First-principles data

The neutral point defect H(i) in HfSnSi2O8 (Cmmm) (48-site supercell) was studied in hybrid DFT (HSE06), where its calculated max. energy gap near EF equals 4.531 eV and its calculated energy separation between the highest filled and lowest empty states equals 0.000 eV.